Computed values

At the r²SCAN+rVV10 on rescaled r²SCAN geometries level, Ar trapped at a vacancy of Ru in RuO$_{2}$ (space group P4$_{2}$/mnm, #136) (Ar coordinated by 6 O) (remark: not checked against measurements; run without spin, though r2SCAN would give the crystal moments; the small cell strains the interstitial, raising its energy) shows a ZPE-uncorrected E$_{bind}$(Ar_i–vacancy) with attraction taken as positive of 5.17 eV and a trapping energy of interstitial argon at the vacancy (positive if trapping is favourable, including r2SCAN zero-point energy) of 5.17 eV.

According to RPBE on rescaled r²SCAN geometries, Ar trapped at a vacancy of Ni in Ni$_{2}$Al$_{3}$ (space group P$\bar{3}$m1, #164) (Ar adjacent to 6 Al and 1 Ni, with off-site displacement of host Al) (remark: not checked against measurements) has a ZPE-uncorrected E$_{bind}$(Ar_i–vacancy) with attraction taken as positive of 1.40 eV and a trapping energy of interstitial argon at the vacancy (positive if trapping is favourable, including r2SCAN zero-point energy) of 1.42 eV.

According to RPBE on rescaled r²SCAN geometries, Ar trapped at a vacancy of C in Ti$_{2}$AlC (space group P6$_{3}$/mmc, #194) (Ar coordinated by 6 Ti) (remark: not checked against measurements) has a ZPE-uncorrected E$_{bind}$(Ar_i–vacancy) with attraction taken as positive of 0.10 eV and a trapping energy of interstitial argon at the vacancy (positive if trapping is favourable, including r2SCAN zero-point energy) of 0.08 eV.